At the DFT (r2SCAN) level, KBaGa (Cmcm) shows a shear modulus G of 5 GPa and a Young's modulus (Y) of 13 GPa.